Calculated properties

r2SCAN on r2SCAN+rVV10 geometries predicts that the reaction In-O + NH3 → In-NH2 + H-O of one molecule with one In-O bond in In2O3 with an amorphous structure (site: one bond selected for low TS energy, length: 2.21 Å, attacked In neighbours: 5 O, leaving O neighbours: 4 In, angles to the bond at O: 86°, 94°, 146°) (remark: barely checked against measurements; a learned potential made the glass; other bonds change too; probably about 0.2 eV too low, to judge by coupled cluster on molecules; the search is unsure in glasses with a metal; counted from a lower form of the glass) has a barrier height ΔE‡ relative to the infinitely separated molecule and glass of 1.03 eV.
PBE0-D3(BJ) on r2SCAN+rVV10 geometries gives the reaction As-Se + H2 → As-H + H-Se of one molecule with one As-Se bond in As2Se3 with an amorphous structure (at a typical As–Se–As linkage of 91°, breaking bond 2.42 Å, target As bonded to 3 Se, leaving Se to 2 As) (remark: barely checked against measurements; a learned potential made the glass; probably about 0.2 eV too low, to judge by coupled cluster on molecules; the attacked bond doesn't fully break) a barrier height ΔE‡ relative to the infinitely separated molecule and glass of 1.80 eV and an activation energy E_a from the lowest-energy pre-reaction state at the bond of 1.82 eV.
rev-vdW-DF2 on r2SCAN+rVV10 geometries predicts that the reaction Ge-Ge + CH3OH → Ge-OCH3 + H-Ge of one molecule with one Ge-Ge bond in GeSe with an amorphous structure (breaking one 2.55 Å bond picked to give a low-energy transition state, where the target Ge bonds to 1 Se and 3 Ge and the outgoing Ge to 3 Se and 1 Ge, making angles of 110°, 110° and 127° with the bond being broken) (remark: barely checked against measurements; a learned potential made the glass; other bonds change too; probably about 0.2 eV too low, to judge by coupled cluster on molecules; the highest of 2 saddles; a higher saddle may lie on the way) has a barrier height ΔE‡ relative to the infinitely separated molecule and glass of 1.27 eV and an activation energy E_a from the lowest-energy pre-reaction state at the bond of 0.67 eV.
r2SCAN on r2SCAN+rVV10 geometries gives the reaction S-S + H2O → S-OH + H-S of one molecule with one S-S bond in GeS2 with an amorphous structure (reacting bond 2.06 Å long, chosen for a low transition-state energy, attacked atom S bonded to 1 S and 1 Ge, leaving atom S bonded to 1 S and 1 Ge, angle 100° to the bond) (remark: barely checked against measurements; a learned potential made the glass; other bonds change too; probably about 0.2 eV too low, to judge by coupled cluster on molecules; the highest of 2 saddles) a barrier height ΔE‡ relative to the infinitely separated molecule and glass of 1.85 eV and an activation energy E_a from the lowest-energy pre-reaction state at the bond of 2.15 eV.